compound & symmetry & system & theory & remark & quadrupole coupling eQVzz/h of ²⁷Al [MHz] & net spin on the atom (in its Voronoi cell) [electrons] \\
\hline
α-Al2O3 & R-3c & Mg on Al's site next to a vacancy of O, charge 0, spin 1/2, about C1 symmetry, nucleus: Al with 5 O at 1.84 to 1.96 Å, with the most spin & PBEsol on HSE06 geometries & - & 5.70 & 0.243 \\
w-AlN & - & nitrogen–aluminum divacancy (V$_{\mathrm{N}}$–V$_{\mathrm{Al}}$), charge +3, spin 3/2, about Cs symmetry, nucleus: Al with 4 N at 1.89 to 1.90 Å, 2.84 Å from the atom with the most spin & DD-PBE0 on HSE06 geometries & a state with opposed spins is lower; the ground state is unsure & 1.00 & -0.003 \\